First-principles data

compound; space group; case; theory; remark; ΔVm (> 0 if the migration barrier rises under compression) [Å^3]; slope of migration energy vs. tensile biaxial strain in the (001) plane [meV/%]; smallest signed change in migration barrier per unit tensile strain over all orientations, uniaxial stress along [110] [meV/%]; largest (most positive) strain coefficient of the migration energy among orientations, under uniaxial tension along [110] [meV/%]
zinc blende indium phosphide; F-43m; Ta_{i} diffusion, path: the lowest for long-range travel, charge +4; DFT-r2SCAN; this method missed its lab check; 5.3; -21; -18; -3